Simulation summary

* Ac2HgO2 (I4/mmm): r2SCAN+rVV10 mercury electric field gradient (V_zz) 47.0 ×10²¹ V/m², EFG asymmetry parameter η at the Hg site 0.00, Hg NQCC (absolute value) 440 MHz, frequency of the uppermost Hg NQR line 220 MHz
* thorium osmium platinum silicide Th2OsPt3Si4 (#115): r2SCAN osmium electric field gradient (V_zz) -30.9 ×10²¹ V/m², EFG asymmetry parameter η at the Os site 0.00
* intermetallic Pd2PtCu2Au2 (#12): r2SCAN platinum electric field gradient (V_zz) -6.70 ×10²¹ V/m², EFG asymmetry parameter η at the Pt site 0.28
* Pd2AuBi (P4/mmm): r2SCAN gold electric field gradient (V_zz) 8.39 ×10²¹ V/m², EFG asymmetry parameter η at the Au site 0.00
* intermetallic La2PtIn (#63): r2SCAN platinum electric field gradient (V_zz) -42.8 ×10²¹ V/m², EFG asymmetry parameter η at the Pt site 0.11
* intermetallic Ni3Rh4Ir (#12): r2SCAN iridium electric field gradient (V_zz) -2.73 ×10²¹ V/m², EFG asymmetry parameter η at the Ir site 0.71, Ir NQCC (absolute value) 53.9 MHz, frequency of the uppermost Ir NQR line 29.1 MHz
* intermetallic Co3IrGa4 (#139): r2SCAN iridium electric field gradient (V_zz) -4.13 ×10²¹ V/m², EFG asymmetry parameter η at the Ir site 0.00, Ir NQCC (absolute value) 81.5 MHz, frequency of the uppermost Ir NQR line 40.8 MHz
* intermetallic LaAuZn11 (#12): r2SCAN gold electric field gradient (V_zz) -4.32 ×10²¹ V/m², EFG asymmetry parameter η at the Au site 0.99
* intermetallic FeIr4Ga3 (#123): r2SCAN iridium electric field gradient (V_zz) 2.69 ×10²¹ V/m², EFG asymmetry parameter η at the Ir site 0.36, Ir NQCC (absolute value) 53.0 MHz, frequency of the uppermost Ir NQR line 27.1 MHz
* intermetallic Ba3Pt2Ag2Zn4 (#164): r2SCAN platinum electric field gradient (V_zz) 18.5 ×10²¹ V/m², EFG asymmetry parameter η at the Pt site 0.00
* intermetallic FePdPt2 (#123): r2SCAN platinum electric field gradient (V_zz) 5.52 ×10²¹ V/m², EFG asymmetry parameter η at the Pt site 0.00
* intermetallic Ca4Pt2In5 (#10): r2SCAN platinum electric field gradient (V_zz) 26.3 ×10²¹ V/m², EFG asymmetry parameter η at the Pt site 0.51